DFT results

At the r2SCAN level, NbIn4Lu15N20 [R3m, No. 160] shows a mass density of 11.08 g/cm3, a formation energy with respect to competing phases of 53 meV atom⁻¹, a cohesive energy of the solid of 6.01 eV/atom and a DOS at EF of 0.10 per eV per atom.

According to r2SCAN, Al3IrZr2 [P6_3/mmc, No. 194] has a net spin moment of 0.24 μ_B/atom.